Computed values

We ran r²SCAN+rVV10 on rescaled rev-vdW-DF2 geometries on Br in place of one Co atom 3.8 Å below the Co/Si-terminated CoSi2(110) surface (remark: the same calculation in rev-vdW-DF2 missed its lab check on pure metals) and found that its energy to replace cobalt with bromine, using ferromagnetic solid cobalt and gas-phase HBr minus ½ H2 as reservoirs is 4.30 eV.